DFT results

formula, symmetry, case, functional, remark, result
ZrScTi2Ni8Al4, #139, -, DFT-r2SCAN, -, density of electronic states g(E) within roughly 0.4 eV on either side of the Fermi level 0.670 states/eV per atom; ScTiNi4Al2–ZrTiNi4Al2 mixing energy (P4/mmm endmembers as reference) -1.298 meV per atom
Y3Pt2AuZn3, #157, -, DFT-r2SCAN, -, density of electronic states g(E) within roughly 0.4 eV on either side of the Fermi level 0.622 states/eV per atom
CrPd9Au2, #123, "Zn incorporated on the Au sublattice, 1-in-4 replacement", DFT-PBEsol, not the ground state, density of electronic states g(E) within roughly 0.4 eV on either side of the Fermi level 1.161 states/eV per atom; spin polarization near the Fermi level 19.81 %; largest single-site spin moment (m_max) 2.728 Bohr magnetons
Ti2NiAl, #139, "neutral missing Ni atom, periodic cell with 32 atoms", DFT-HSE06, -, density of electronic states g(E) within roughly 0.4 eV on either side of the Fermi level 0.684 states/eV per atom
Sc3VO6, #148, -, DFT-PBEsol, -, density of electronic states g(E) within roughly 0.4 eV on either side of the Fermi level 0.380 states/eV per atom; spin polarization near the Fermi level 99.98 %; arithmetic mean of the Voigt and Reuss shear moduli 72.86 GPa; VRH-averaged elastic modulus E 193.6 GPa; second-order elastic constant C11 303.2 GPa; second-order elastic constant C12 129.4 GPa
LaIrPdGa2, #129, -, DFT-HSE06, -, density of electronic states g(E) within roughly 0.4 eV on either side of the Fermi level 0.600 states/eV per atom
TiRh2Pd, #123, "neutral missing Ti atom, periodic cell with 32 atoms", DFT-r2SCAN, -, density of electronic states g(E) within roughly 0.4 eV on either side of the Fermi level 0.894 states/eV per atom
Fe3Ge, #221, "Mn incorporated on the Ge sublattice, 1-in-8 replacement", SOGGA, "doubtful: the run may have ended in a false, metastable or unconverged electronic or spin state", density of electronic states g(E) within roughly 0.4 eV on either side of the Fermi level 0.910 states/eV per atom; spin polarization near the Fermi level -38.72 %; total magnetization of the cell 57.01 Bohr magnetons; largest single-site spin moment (m_max) 3.024 Bohr magnetons
ZrPdSb, #62, -, r2SCAN+SOC, -, density of electronic states g(E) within roughly 0.4 eV on either side of the Fermi level 0.470 states/eV per atom
PtNi2Te3Se3, #146, -, rev-vdW-DF2, -, density of electronic states g(E) within roughly 0.4 eV on either side of the Fermi level 0.481 states/eV per atom
HfTi2N3, #129, "O incorporated on the N sublattice (next to 6 Ti), 1-in-24 replacement", OFR2, -, density of electronic states g(E) within roughly 0.4 eV on either side of the Fermi level 0.396 states/eV per atom
ZrTi4Pt3Si8, #6, "Co incorporated on the Pt sublattice (site 2 of 3), 1-in-6 replacement", DFT-PBEsol, -, density of electronic states g(E) within roughly 0.4 eV on either side of the Fermi level 0.595 states/eV per atom
Ta2Ti3Ru7, #156, -, DFT-r2SCAN, -, density of electronic states g(E) within roughly 0.4 eV on either side of the Fermi level 1.041 states/eV per atom
Pd3AuSn2Sb6, #148, "Cu incorporated on the Pd sublattice, 1-in-6 replacement", DFT-r2SCAN, -, density of electronic states g(E) within roughly 0.4 eV on either side of the Fermi level 0.429 states/eV per atom
Ba3InO, Pm-3m, -, DFT-HSE06, -, density of electronic states g(E) within roughly 0.4 eV on either side of the Fermi level 0.695 states/eV per atom
Sc5Ir6Sn, C2/m, "Ti substituting for Sc (site 2 of 3), 1 in 10", DFT-r2SCAN, -, density of electronic states g(E) within roughly 0.4 eV on either side of the Fermi level 0.289 states/eV per atom